| formula | case | method | remark | 0 K thermochemical threshold energy [eV] |
|---|---|---|---|---|
| gas-phase ion-pair formation e⁻ + Ru(CO)2(tBu-dad) → Ru(CO)(tBu-dad)⁻ + CO⁺ + e⁻ | tBu-dad: 1,4-di-tert-butyl-1,4-diazabutadiene | r2SCAN-D4//ωB97X-D3(BJ) | not checked against measurements; a ground state's spin is unsure | 14.95 |